DFT results

According to optB88-vdW//rev-vdW-DF2, the reaction dmap* + HI* → Hdmap* + I* on Cu(111) (Hdmap: 1-dimethylamino-2-propanol, dmap: 1-dimethylamino-2-propoxide) (remark: the same calculation in rev-vdW-DF2 missed its lab check; a lower path, on which other bonds change too, may exist) has an activation barrier from the separately adsorbed reactants of 0.38 eV.
According to r2SCAN+rVV10, the band of the bend of OH bonded to Si (mixed with the Si-O stretch of OH bonded to Si; motion of the slab's own bonds; 4 modes per cell) at the reacting site before the step O-H* + MoOCl4 → O-MoOCl3* + HCl on α-cristobalite SiO2(101) with 4.9 single silanols per nm² (1.6 nm² cell) (remark: such values missed their lab check in r2SCAN+rVV10) has a harmonic wavenumber (intensity-weighted mean) of 984 cm-1.
According to optB88-vdW//rev-vdW-DF2, the reaction SiHCl3* → SiCl3* + H* on Ni-terminated δ-Ni2Si(100) (axes b < a < c) precovered with 13.4 Si per nm² (1.05 nm² cell) (remark: the same calculation in rev-vdW-DF2 missed its lab check on clean surfaces' barriers; the surface itself rearranges; it binds differently on the clean surface) has an energy of the transition state less that on the clean surface, both relative to the gas of 1.53 eV.
According to PBEsol on HSE06 geometries, Mg on Si's site next to O on C's site in 4H-SiC (space group P63mc) (4H polytype, charge +1, spin 1/2, on the hexagonal site of C and the quasi-cubic site of Si, about C1 symmetry, nucleus: C with 3 Si at 1.85 to 1.86 Å and 1 Mg at 2.16 Å, with the most spin) has an isotropic ¹³C hyperfine coupling a of 22.1 MHz, an axial ¹³C hyperfine coupling b (A∥ = a + 2b) of 31.0 MHz and a net spin on the atom (in its Voronoi cell) of 0.332 electrons.
According to r2SCAN, an O atom (bonded to 3 In; 2.07 Å from the defect) at interstitial H (charge -1; as a hydroxyl; nearest metals In at 2.6 Å, Zn at 2.8 Å, In at 2.8 Å, In at 2.9 Å and In at 3.0 Å) in amorphous In-Ga-Zn oxide (In:Ga:Zn = 3:1:1) (remark: not checked against measurements; a learned potential made the glass; it may ionize in a larger cell; metals trap two of the electrons, and in HSE06 such forms are almost never as stable as charge +1; includes a lasting rearrangement of the glass; without the cell's charged background, about 0.2 eV higher per unit of positive charge; with the core hole its sign may differ) has an initial-state O 1s binding-energy shift (relative to its element's mean in the defect-free film) of -0.64 eV and an initial-state O 1s binding-energy shift (relative to the same atom without the defect) of 0.28 eV.
At the r2SCAN level, a Ga atom (bonded to 4 O at 1.82 to 1.92 Å) (the highest in coupling of 3 such) in amorphous Ga-Zn-O with Ga:Zn = 5:1 (defect-free, melt-quenched sample 6) (remark: such values missed their lab check; a learned potential made the glass) shows a quadrupole coupling C_Q of ⁷¹Ga of 14.8 MHz and a field-gradient asymmetry η of 0.31.
According to PBEsol ΔSCF on r2SCAN+rVV10 geometries, a surface Hf atom (bonded to 6 O, and to Cl of the adsorbate; 1.1 Å below the adsorbate-free surface's top heavy atom; one of 2 alike) beside intact adsorbed AlCl3 on pristine monoclinic HfO2(001) (adsorbed at an areal density of 0.95/nm²) (remark: its lab check passed, but had no case like this; the surface is metastable, as it has a lower form; its calibration, in a metal, may not carry over; at best metastable, as a reacted form is lower; less sure for a transition metal in a compound) has a core-level Hf 4f7/2 binding energy (from the vacuum level of the adsorbate-free surface, calibrated to one measured line) of 21.97 eV.
According to r2SCAN, an H atom (neighbours Zn at 1.62 Å (which has 3 O), Zn at 1.87 Å (4 O), In at 2.32 Å (4 O); nearest O at 2.47 and 2.60 Å) at an O vacancy holding one H (charge -1; as H on metal; the missing O was bonded to 2 In and 1 Zn; nearest metals Zn at 1.9 Å, In at 2.1 Å, In at 2.2 Å, Zn at 2.6 Å and Zn at 2.9 Å) in amorphous In-Zn-O with In:Zn = 1:3 (remark: such values missed their lab check, which had only other elements; a learned potential made the glass; it may ionize in a larger cell; metals trap two of the electrons, and in HSE06 such forms are almost never as stable as charge +1) has a quadrupole coupling C_Q of ²H of 0.061 MHz and a field-gradient asymmetry η of 0.32.
According to rev-vdW-DF2, NbI5 adsorbed on Si-terminated NbSi2(10-12) precovered with 7.8 Cl per nm² (slab cell with a surface area of 1.53 nm²) (remark: the surface itself rearranges; the layer rearranges into a lower form than its reference; an adsorbed state may be short-lived; it may split as it lands; the layer has a lower arrangement that the search missed) has a net Bader charge on the adsorbate of 0.06 e, a work function change on adsorption of -0.29 eV and a highest harmonic wavenumber of the adsorbate of 258 cm-1.
At the ωB97M-V//r2SCAN+rVV10 level, the ligand transfer F* + Al(C2H5)3 → C2H5* + AlF(C2H5)2, which hands C2H5 to a top Li atom (originally bonded to 5 F) on (100) facet of LiF (1.18 nm² slab cell) (remark: r2SCAN+rVV10 missed its lab check on barriers; a higher saddle may lie on the way; a lower path may exist; the saddle covers only part of the step) shows an activation barrier (from the adsorbed state) of 2.30 eV, a transition-state energy (relative to the separated reactants) of 1.12 eV, a reverse barrier (from an intermediate) of 1.36 eV and an overall barrier (largest rise from any state to a later one, desorption included) of 2.76 eV.
According to r2SCAN+rVV10//rev-vdW-DF2, the reaction Al(hfac)(CH3)2* → Al(CH3)2* + hfac* on Al/Cu-terminated θ-CuAl2(101) (hfac: hexafluoroacetylacetonate) (remark: the same calculation in rev-vdW-DF2 missed its lab check; no saddle, and the path may rise further) has an energy of the proposed path's top above the adsorbed reactant of 0.87 eV and an energy of the proposed path's top relative to the gas-phase reactant of -1.15 eV.
At the PBEsol on HSE06 geometries level, C on O's site next to N on O's site in monoclinic ZrO2 (space group P21/c) (charge +2, spin 1/2, on the O site with 3 Zr at a mean 2.09 Å and the O site with 3 Zr at a mean 2.09 Å, about C1 symmetry, nucleus: O with 4 Zr at 2.12 to 2.37 Å, 3.53 Å from the atom with the most spin) shows an isotropic ¹⁷O hyperfine coupling a of -4.81 MHz, an axial ¹⁷O hyperfine coupling b (A∥ = a + 2b) of -1.71 MHz, a quadrupole coupling eQVzz/h of ¹⁷O of -0.58 MHz and a net spin on the atom (in its Voronoi cell) of 0.012 electrons.
At the r2SCAN level, wurtzite GaN with Mg on 8.33% of the cation sites and Ti on 8.33% of the cation sites ((0001) film at -2% biaxial strain, one quasi-random Ga40Mg4Ti4N48 cell, uniform polarization reversal through the layered hexagonal structure) (remark: not checked against measurements) shows a switching barrier of 563.0 meV per formula unit, an energy of the reversed state relative to the start, with the dopants left in place of 3.3 meV per formula unit and a spontaneous polarization (half the charge switched along c) of 138.7 μC/cm².
At the r2SCAN+rVV10 level, the band of the O-H stretch of weakly hydrogen-bonded OH bonded to two Al (the lower in wavenumber of 2 such; 2 modes per cell) at the reacting site after the step Ru(chd)(CO)3 → Ru(chd)(CO)2* + CO (chd = 1,3-cyclohexadiene) on hydroxyl-terminated α-Al2O3(0001) (15.3 μ-OH/nm²) (1.4 nm² per periodic cell) (remark: the product may have lower forms) shows a mean length of the stretching bonds of 0.962 Å, a Cartesian force constant between the bond's two atoms (along the bond) of 48.0 eV/Å² and a hydrogen-bond length from H to C of 2.35 Å.
At the ωB97M-V//r2SCAN+rVV10 level, hexafluorobutadiene adsorbed on Si0.5Ge0.5(100), with OH on each dimer's Si and H on its Ge, on alternate sides of the row (non-dissociative adsorption, θ = 0.82 nm⁻²) (remark: not checked against measurements; one random arrangement of the alloy; at best metastable, as a reacted form is lower in r2SCAN+rVV10) shows an adsorption energy (negative if bound) of -0.50 eV.
At the HSE06-D3(BJ)//r2SCAN+rVV10 level, the reaction Sr* + F* + CF3COOH(g) → Sr(CF3COO)* + HF(g) at a top Sr atom (originally bonded to 7 F) on (111) facet of SrF2 (1.29 nm² slab cell) (remark: not checked against measurements) shows a reaction energy of the ligand's uptake of -0.19 eV.